DFT results

Calculations on cubic CsSnBr3 in Pm-3m (+2% uniaxial strain along [110], other dimensions held) with PBE yield a direction-averaged hole mass m_h (harmonic mean) of 0.084 m_e, a strain energy E_s of 1.503 meV/atom and a uniaxial stress (+ tensile, − compressive) of 0.572 GPa.
With PBE, we obtain for Sr2ScNbO6 in P4/mmm, No. 123 (remark: doubtful) a direction-averaged hole mass m_h (harmonic mean) of 1.481 m_e.
With r2SCAN, we obtain for MgZn2Te3 in Imm2 (+2% biaxial strain in the (001) plane) a direction-averaged hole mass m_h (harmonic mean) of 0.298 m_e, a strain energy E_s of 4.067 meV/atom and an average in-plane normal stress (+ tensile, − compressive) of 1.052 GPa.
With PBE, we obtain for ordered W0.75Mo0.25S2 in Imm2, No. 44 (+2% isotropic strain within the (010) plane) a direction-averaged hole mass m_h (harmonic mean) of 0.594 m_e.
With PBE, we obtain for MgZn5O6 in Cm, No. 8 (+1.6% biaxial strain in (001), no Poisson relaxation) a direction-averaged hole mass m_h (harmonic mean) of 0.562 m_e, a strain energy E_s of 5.079 meV/atom and an average in-plane normal stress (+ tensile, − compressive) of 4.208 GPa.
Calculations on Sc2GaIn3N6 in Cm, No. 8 (-1% isotropic strain within the (100) plane) with PBE (remark: doubtful) yield a direction-averaged hole mass m_h (harmonic mean) of 0.497 m_e.
Calculations on Zn2HgTe3 in I-4m2, No. 119 with revPBE yield a direction-averaged hole mass m_h (harmonic mean) of 0.123 m_e.
With r2SCAN+rVV10, we obtain for Ca2ScVO6 in I4/m (+2% biaxial strain in the (001) plane) (remark: doubtful) a direction-averaged hole mass m_h (harmonic mean) of 2.141 m_e.
Calculations on LuNaSSe in I4_1md, No. 109 with PBE yield a direction-averaged hole mass m_h (harmonic mean) of 0.528 m_e.
Calculations on ordered Ge0.5Si2.5N4 in Pm, No. 6 (uniaxial [100] strain of +2%, laterally clamped) with GFN1-xTB (tight binding) yield a direction-averaged hole mass m_h (harmonic mean) of 1.872 m_e, a strain energy E_s of 4.058 meV/atom and a uniaxial stress (+ tensile, − compressive) of 5.587 GPa.
With PBE, we obtain for LiSrLaSn3O9 in P3m1, No. 156 a direction-averaged hole mass m_h (harmonic mean) of 1.408 m_e.
Calculations on ordered W0.25Mo0.75S2 in P-6m2, No. 187 (-1% isotropic strain within the (0001) plane) with PBE+D3(BJ) yield a direction-averaged hole mass m_h (harmonic mean) of 0.763 m_e, a strain energy E_s of 3.431 meV/atom and an average in-plane normal stress (+ tensile, − compressive) of -2.998 GPa.